{"compound": "Y4Au3Li", "space_group": "P4/mmm", "method": "PBEsol", "elastic stiffness constant C33 [GPa]": 87.39, "elastic stiffness constant C44 [GPa]": 32.88, "Poisson's ratio (Voigt–Reuss–Hill average)": 0.291, "v_L (polycrystal) [km/s]": 3.530, "polycrystalline transverse sound velocity [km/s]": 1.917, "Debye temperature from elastic constants [K]": 224.0}
{"compound": "Hf3NbBi2P2", "space_group": "P3m1", "method": "PBEsol", "elastic stiffness constant C33 [GPa]": 193.8, "elastic stiffness constant C44 [GPa]": 109.1, "Poisson's ratio (Voigt–Reuss–Hill average)": 0.272, "v_L (polycrystal) [km/s]": 4.365, "polycrystalline transverse sound velocity [km/s]": 2.443, "Debye temperature from elastic constants [K]": 296.7}
{"compound": "Hf4CuGeN2", "space_group": "P-6m2", "method": "PBEsol", "elastic stiffness constant C33 [GPa]": 283.6, "elastic stiffness constant C44 [GPa]": 86.10, "Poisson's ratio (Voigt–Reuss–Hill average)": 0.295, "v_L (polycrystal) [km/s]": 4.829, "polycrystalline transverse sound velocity [km/s]": 2.603, "Debye temperature from elastic constants [K]": 352.9}
{"compound": "YHfAl", "space_group": "P4/nmm", "method": "PBEsol", "elastic stiffness constant C33 [GPa]": 113.1, "elastic stiffness constant C44 [GPa]": 25.58, "isotropically averaged Drude plasma energy [eV]": 2.716, "unscreened plasma energy in the basal plane [eV]": 2.763, "Drude plasma energy ħω_p along the c axis [eV]": 2.620, "direction-averaged ρλ [10⁻¹⁶ Ω m²]": 18.84}
{"compound": "Hf3S3SeTe2", "space_group": "P31m", "method": "optB88-vdW", "elastic stiffness constant C33 [GPa]": 37.37, "elastic stiffness constant C44 [GPa]": 9.96, "Poisson's ratio (Voigt–Reuss–Hill average)": 0.233}
{"compound": "NaAlSbH", "space_group": "P63mc", "method": "CAM-B3LYP", "elastic stiffness constant C33 [GPa]": 36.97, "elastic stiffness constant C44 [GPa]": 11.20, "Poisson's ratio (Voigt–Reuss–Hill average)": 0.243, "v_L (polycrystal) [km/s]": 4.157, "polycrystalline transverse sound velocity [km/s]": 2.421, "Debye temperature from elastic constants [K]": 283.4}
{"compound": "Cd4MgS4Te", "space_group": "I-4m2", "method": "PBEsol", "elastic stiffness constant C33 [GPa]": 62.46, "elastic stiffness constant C44 [GPa]": 22.41, "Poisson's ratio (Voigt–Reuss–Hill average)": 0.366, "v_L (polycrystal) [km/s]": 4.060, "polycrystalline transverse sound velocity [km/s]": 1.865, "Debye temperature from elastic constants [K]": 211.4}
{"compound": "GaAlBAs3", "space_group": "P3m1", "method": "PBEsol", "elastic stiffness constant C33 [GPa]": 196.2, "elastic stiffness constant C44 [GPa]": 43.74, "Poisson's ratio (Voigt–Reuss–Hill average)": 0.247, "empirical Vickers hardness estimate [GPa]": 7.561, "v_L (polycrystal) [km/s]": 5.653, "polycrystalline transverse sound velocity [km/s]": 3.275}
{"compound": "La2Ni2GeAs", "space_group": "P-6m2", "method": "PBEsol", "elastic stiffness constant C33 [GPa]": 130.2, "elastic stiffness constant C44 [GPa]": 46.02, "isotropically averaged Drude plasma energy [eV]": 2.797, "unscreened plasma energy in the basal plane [eV]": 3.339, "Drude plasma energy ħω_p along the c axis [eV]": 1.081, "direction-averaged ρλ [10⁻¹⁶ Ω m²]": 23.10}
{"compound": "Zr3PdZn2", "space_group": "P4mm", "method": "PBEsol", "elastic stiffness constant C33 [GPa]": 152.9, "elastic stiffness constant C44 [GPa]": 70.33, "isotropically averaged Drude plasma energy [eV]": 3.171, "unscreened plasma energy in the basal plane [eV]": 3.499, "Drude plasma energy ħω_p along the c axis [eV]": 2.383, "direction-averaged ρλ [10⁻¹⁶ Ω m²]": 17.83}
{"compound": "InAlSe2", "space_group": "I4/mcm", "method": "HSE06", "elastic stiffness constant C33 [GPa]": 89.49, "elastic stiffness constant C44 [GPa]": 23.89, "max. Γ phonon freq. (computed cell) [cm⁻¹]": 441.1, "Poisson's ratio (Voigt–Reuss–Hill average)": 0.203, "v_L (polycrystal) [km/s]": 3.581, "polycrystalline transverse sound velocity [km/s]": 2.186}
{"compound": "KAgTe", "space_group": "P-6m2", "method": "PBEsol", "elastic stiffness constant C33 [GPa]": 28.34, "elastic stiffness constant C44 [GPa]": 8.45, "Poisson's ratio (Voigt–Reuss–Hill average)": 0.280, "v_L (polycrystal) [km/s]": 3.126, "polycrystalline transverse sound velocity [km/s]": 1.730, "Debye temperature from elastic constants [K]": 181.6}
{"compound": "FrRbK2OI2", "space_group": "I4mm", "method": "PBEsol", "elastic stiffness constant C33 [GPa]": 20.15, "elastic stiffness constant C44 [GPa]": 1.76, "Poisson's ratio (Voigt–Reuss–Hill average)": 0.317}
{"compound": "PbSi6C7", "space_group": "I-4m2", "method": "PBEsol", "elastic stiffness constant C33 [GPa]": 337.0, "elastic stiffness constant C44 [GPa]": 182.1, "Poisson's ratio (Voigt–Reuss–Hill average)": 0.198, "v_L (polycrystal) [km/s]": 9.121, "polycrystalline transverse sound velocity [km/s]": 5.600, "Debye temperature from elastic constants [K]": 821.2}
{"compound": "Ti3CuAl2", "space_group": "P3m1", "method": "PBEsol", "elastic stiffness constant C33 [GPa]": 221.5, "elastic stiffness constant C44 [GPa]": 49.45, "isotropically averaged Drude plasma energy [eV]": 3.453, "unscreened plasma energy in the basal plane [eV]": 4.089, "Drude plasma energy ħω_p along the c axis [eV]": 1.526, "direction-averaged ρλ [10⁻¹⁶ Ω m²]": 11.29}
{"compound": "Mg6Au2Pd", "space_group": "P-3m1", "method": "PBEsol", "elastic stiffness constant C33 [GPa]": 139.9, "elastic stiffness constant C44 [GPa]": 14.10, "Poisson's ratio (Voigt–Reuss–Hill average)": 0.361, "v_L (polycrystal) [km/s]": 3.774, "polycrystalline transverse sound velocity [km/s]": 1.758, "Debye temperature from elastic constants [K]": 224.8}